First-principles data

With r²SCAN+rVV10, we obtain for ordered Ge0.125Si0.875 (#186) a magnetization M of 0.00 μ_B/atom.
Calculations on AgZn7Ta16O48 (#12) with r²SCANh (remark: the magnetic order is undecided) yield a magnetization M of 0.01 μ_B/atom.
Calculations on RbBaHf6N9 (#44) with DFT (r2SCAN) yield a magnetization M of 0.00 μ_B/atom.
Calculations on Mg6Cr5VO24 (#11) with r²SCAN+U (remark: the magnetic order is undecided) yield a magnetization M of 0.03 μ_B/atom.
Calculations on AlW2O6 (#2) with DFT (r2SCAN) yield a magnetization M of 0.00 μ_B/atom.
With r²SCAN+rVV10, we obtain for Hf3Ta6Ge2C7 (#156) a magnetization M of 0.00 μ_B/atom.
Calculations on Ga2AlGe3As3O18 (#149) with r²SCAN+rVV10 yield a magnetization M of 0.00 μ_B/atom.
Calculations on NbMo3C3 (#221) with DFT (r2SCAN) yield a magnetization M of 0.00 μ_B/atom.
Calculations on titanium diboride (#141) with DFT (PBEsol) yield a magnetization M of 0.00 μ_B/atom.
Calculations on BaTa26W20As4 (#123) with r²SCAN+rVV10 yield a magnetization M of 0.00 μ_B/atom.
With r²SCAN+rVV10, we obtain for Rb3TaSe4 (Pmn21) a magnetization M of 0.00 μ_B/atom.
Calculations on Rb2La2Ta2O9 (#123) with DFT (r2SCAN) yield a magnetization M of 0.00 μ_B/atom.
Calculations on TiV2C2 (#70) with DFT (r2SCAN) yield a magnetization M of 0.00 μ_B/atom.
With HSEsol, we obtain for Li6SrCa3P2N8 (#14) a magnetization M of 0.00 μ_B/atom.
Calculations on RbZn2VMoO8 (#14) with r²SCAN+U yield a magnetization M of 0.00 μ_B/atom.
With DFT (r2SCAN), we obtain for GeVO4 (#65) a magnetization M of 0.00 μ_B/atom.
Calculations on Ca2Ni17 (#166) with DFT (r2SCAN) yield a magnetization M of 0.54 μ_B/atom.
With r²SCAN+rVV10, we obtain for InSnS2Cl (#62) a magnetization M of 0.00 μ_B/atom.
With r²SCAN+rVV10, we obtain for Pb2InTe2I (Cmcm) a magnetization M of 0.00 μ_B/atom.
Calculations on Ba2BiRhO5 (#46) with r²SCAN+rVV10 yield a magnetization M of 0.00 μ_B/atom.
With r²SCAN+rVV10, we obtain for ordered In0.9375Ga0.0625N (#217) a magnetization M of 0.00 μ_B/atom.
With DFT (r2SCAN), we obtain for In2GaN3 (#36) a magnetization M of 0.00 μ_B/atom.
With DFT (r2SCAN), we obtain for Co2Ir3 (#166) a magnetization M of 0.00 μ_B/atom.
With DFT (r2SCAN), we obtain for CoPtP (#129) a magnetization M of 0.00 μ_B/atom.